crystal & space group & system & method & remark & result \\
\hline
β-sodium disulfide & - & uniaxial strain ∥ [0001]: -0.5% & PBE & - & energy relative to the unstrained cell 0.175 meV/atom; uniaxial stress, positive in tension -0.206 GPa \\
GeSi2N4 & Cc & biaxial ε_∥ = -0.5%, (010) plane & GFN1-xTB (tight binding) & - & energy relative to the unstrained cell 0.630 meV/atom; mean in-plane stress, positive in tension -1.817 GPa \\
WMoS3Te & P3m1 & biaxial ε_∥ = +1.5%, (0001) plane & PBE+D3(BJ) & - & energy relative to the unstrained cell 6.218 meV/atom; mean in-plane stress, positive in tension 3.458 GPa \\
SnGe & Cm & +1% biaxial strain in the (001) plane & PET-OMat-S (machine-learned potential) & - & energy relative to the unstrained cell 0.903 meV/atom; mean in-plane stress, positive in tension 0.589 GPa \\
Nb3MoSe8 & Pmm2 & +3% biaxial (010) strain at constant perpendicular cell length & PBE & doubtful: it includes the strain energy of another functional's geometry & energy relative to the unstrained cell 7.999 meV/atom \\
kyanite (Al2SiO5) & - & [001] axis strained by +3%, remaining dimensions unchanged & PET-MAD-S 1.6 (machine-learned potential) & - & energy relative to the unstrained cell 8.609 meV/atom; uniaxial stress, positive in tension 9.822 GPa \\
ordered Mg0.5Zn0.5Te & P3m1 & biaxial ε_∥ = +1.6%, (0001) plane & CHGNet 0.3.0 (machine-learned potential) & - & energy relative to the unstrained cell 2.633 meV/atom; mean in-plane stress, positive in tension 0.799 GPa \\
Ruddlesden-Popper Sr2TiO4 & I4/mmm & -0.75% biaxial strain in the (100) plane & PET-MAD-S 1.6+D3(BJ) (machine-learned potential) & - & energy relative to the unstrained cell 1.487 meV/atom; mean in-plane stress, positive in tension -2.366 GPa \\
ordered Hf0.25Zr0.75N & P-6m2 & -2.25% biaxial (0001) strain at constant perpendicular cell length & PBEsol & - & energy relative to the unstrained cell 26.49 meV/atom; mean in-plane stress, positive in tension -16.44 GPa \\
Pb2SO5 & C2/m & +2% biaxial (001) strain at constant perpendicular cell length & r2SCAN & - & energy relative to the unstrained cell 3.381 meV/atom; mean in-plane stress, positive in tension 2.043 GPa \\
Ti3MoAl8 & Amm2 & [100] axis strained by +1.5%, remaining dimensions unchanged & EAM (force field) & - & energy relative to the unstrained cell 0.580 meV/atom; uniaxial stress, positive in tension 0.657 GPa \\
PtPdAuIn & Pmm2 & +1% biaxial (001) strain at constant perpendicular cell length & PET-OMat-S (machine-learned potential) & - & energy relative to the unstrained cell 3.278 meV/atom; mean in-plane stress, positive in tension 2.966 GPa \\